Simulation summary

Within vdW-DF-cx, KRhS2 (space group P-3m1, No. 164) is found to have an enthalpy of formation of -1.00 eV per atom.